{"compound": "CrSiTa", "space_group": "P6̄2m", "method": "r²SCAN", "enthalpy of formation [eV atom⁻¹]": -0.44}
{"compound": "C18H12F4MnN2O6", "space_group": "P-1", "method": "r2SCAN+rVV10", "enthalpy of formation [eV atom⁻¹]": -0.54}
{"compound": "ordered Sr₀.₇₅Ca₀.₂₅FeO₃", "space_group": "Amm2", "method": "r2SCAN+U", "enthalpy of formation [eV atom⁻¹]": -2.22}
{"compound": "Ba₂Bi₂Ge", "space_group": "P2₁/c", "method": "r2SCAN+rVV10", "enthalpy of formation [eV atom⁻¹]": -0.86}
{"compound": "NiFeCl5", "space_group": "C2/c", "method": "r2SCAN+U+rVV10", "enthalpy of formation [eV atom⁻¹]": -0.95}
{"compound": "Ba₄GeSb", "space_group": "C2/c", "method": "r²SCAN", "enthalpy of formation [eV atom⁻¹]": -0.81}
{"compound": "C₂₄H₃₂CoN₁₀O₁₀", "space_group": "P1̄", "method": "r2SCAN+rVV10", "enthalpy of formation [eV atom⁻¹]": -0.38}
{"compound": "ClGaO₂Sn", "space_group": "P2₁/m", "method": "r2SCAN+rVV10", "enthalpy of formation [eV atom⁻¹]": -1.64}
{"compound": "Mn₂Pd₅Sc", "space_group": "I4/mmm", "method": "r²SCAN", "enthalpy of formation [eV atom⁻¹]": -0.68}
{"compound": "Co₂Fr₆O₅", "space_group": "Cm", "method": "r2SCAN+U+rVV10", "enthalpy of formation [eV atom⁻¹]": -1.24}
{"compound": "Ca₂Mg₄Zn", "space_group": "R3̄m", "method": "r²SCAN", "enthalpy of formation [eV atom⁻¹]": -0.06}
{"compound": "Ge₂IrPuRh", "space_group": "I4̄m2", "method": "r²SCAN", "enthalpy of formation [eV atom⁻¹]": -0.79}
{"compound": "B₂CaLaPd₂Pt₆", "space_group": "P6/mmm", "method": "r²SCAN", "enthalpy of formation [eV atom⁻¹]": -0.77}
{"compound": "MgMnMo2N4", "space_group": "P2/c", "method": "r²SCAN", "enthalpy of formation [eV atom⁻¹]": -0.81}
{"compound": "AlLa₈MgNi₂", "space_group": "Imm2", "method": "r²SCAN", "enthalpy of formation [eV atom⁻¹]": -0.21}
{"compound": "C₉Ti₁₀", "space_group": "C2/c", "method": "r²SCAN", "enthalpy of formation [eV atom⁻¹]": -0.98}
{"compound": "In₃Mg₃PtRh₂", "space_group": "P6̄2m", "method": "r²SCAN", "enthalpy of formation [eV atom⁻¹]": -0.52}
{"compound": "CuFeCrO4", "space_group": "P4122", "method": "r2SCAN+U", "enthalpy of formation [eV atom⁻¹]": -1.66}
{"compound": "Li2BaZn2Si2", "space_group": "R-3m", "method": "r²SCAN", "enthalpy of formation [eV atom⁻¹]": -0.40}
{"compound": "Ag2GaSn", "space_group": "P4/mmm", "method": "r²SCAN", "enthalpy of formation [eV atom⁻¹]": 0.13}
{"compound": "AcNa₃Sb₂Se₆", "space_group": "C2/m", "method": "r2SCAN+rVV10", "enthalpy of formation [eV atom⁻¹]": -1.15}
{"compound": "AsLa₂O₂", "space_group": "I4/mmm", "method": "r²SCAN", "enthalpy of formation [eV atom⁻¹]": -2.91}
{"compound": "Br₂Cl₄CuRb₂", "space_group": "I4/mmm", "method": "r2SCAN+rVV10", "enthalpy of formation [eV atom⁻¹]": -1.28}
{"compound": "Ir₃PdY₄", "space_group": "P4/mmm", "method": "r²SCAN", "enthalpy of formation [eV atom⁻¹]": -0.89}